{"compound": "TaRuSb", "space_group": "F-43m", "system": "on the lattice of ZrRuSb", "method": "PET-OMAD-S (machine-learned potential)", "lowest Γ-point phonon frequency excluding acoustic modes (imaginary reported as negative) [cm^-1]": 131.8}
{"compound": "TaWCu2", "space_group": "Fm-3m", "method": "r²SCAN", "lowest Γ-point phonon frequency excluding acoustic modes (imaginary reported as negative) [cm^-1]": 111.2}
{"compound": "sodium yttrium sulfide", "space_group": "R-3m", "method": "LDA", "lowest Γ-point phonon frequency excluding acoustic modes (imaginary reported as negative) [cm^-1]": 136.7}
{"compound": "rutile osmium dioxide", "method": "r²SCAN", "lowest Γ-point phonon frequency excluding acoustic modes (imaginary reported as negative) [cm^-1]": 162.4}